First-principles data

titanium mononitride (TiN) in Fm-3m, vacancy-assisted manganese migration, on N's site, paired with a vacancy of N
functional: PBEsol on r2SCAN geometries
remark: not checked against measurements; activation energies built on it missed their lab check
migration energy for three-dimensional diffusion: 2.44 eV
energy of the highest solute–vacancy exchange transition state above the lowest-energy solute–vacancy pair: 0.36 eV

gaseous CoCp(CO)(N2), name: carbonyl(cyclopentadienyl)(dinitrogen)cobalt
functional: ωB97M-V//ωB97X-D3(BJ)
remark: a ground state's spin is unsure; spin-contaminated; the ion is at best metastable
energy change of the anion on relaxation from the neutral geometry: -0.46 eV